MACE-MPA-0 (machine-learned potential) gives CsTlIBr$_{2}$ [P4/mmm, No. 123] a bulk modulus B of 16 GPa.